compound	symmetry	functional	result
LaZnGa	P63/mmc	r2SCAN	EFG Vzz (La) 0.21 ×10²¹ V/m²; (Vxx − Vyy)/Vzz at the La site 0.00; magnitude of CQ(La) 1.05 MHz; highest nuclear quadrupole resonance frequency of lanthanum 0.224 MHz; EFG Vzz (Zn) 8.94 ×10²¹ V/m²; (Vxx − Vyy)/Vzz at the Zn site 0.00
thallium copper protactinium selenide TlCuPaSe₄	P2₁/m, no. 11	r2SCAN+rVV10	EFG Vzz (Tl) -9.00 ×10²¹ V/m²; (Vxx − Vyy)/Vzz at the Tl site 0.28; EFG Vzz (Cu) -3.97 ×10²¹ V/m²; (Vxx − Vyy)/Vzz at the Cu site 0.59; magnitude of CQ(Cu) 21.1 MHz; highest nuclear quadrupole resonance frequency of copper 11.2 MHz